Calculated properties

A neutral vacancy on the nickel sublattice (VNi) (next to 12 Ni) in Pd-Ni compound PdNi7 in Fm-3m (simulation box of 32 atoms) was studied in DFT-r2SCAN, where its mean outward shift of the defect site's first shell of neighbours equals -0.013 Å and its largest shift of a host atom equals 0.013 Å.
Arsenic substituting for cobalt (AsCo) in cobalt aluminum silicide Co2AlSi2 in P-3m1 (with 16.7% arsenic) was studied in HSE12s, where its density of states within about 0.4 eV of the Fermi level equals 0.230 states/eV per atom.
The (110) surface of Ta4MoCr in P4/mmm (6.7 Å film) was studied in DFT-PBEsol, where its calculated band gap equals 0.0 eV.
The (100) face of ordered Mg0.5Hg0.25Zn0.25S in I-42m (14.2 Å thick film) was studied in HISS+SOC (remark: doubtful: it includes the strain energy of another functional's geometry), where its surface energy equals 1.1 J/m2.